Computed values

Q: What does r2SCAN+rVV10 give for monolayer SnS2 on a polar monolayer of CuGaP2Se6 (√3×√3 on 1×1 cells, rotated by 30°, the polar layer strained to fit) (remark: not checked against measurements)?
A: The biaxial strain of the CuGaP2Se6 layer is 0.22 %, the magnitude of the electrostatic potential step across a lone CuGaP2Se6 layer on this lattice is 0.359 V and the biaxial strain of the SnS2 layer is 0.00 %.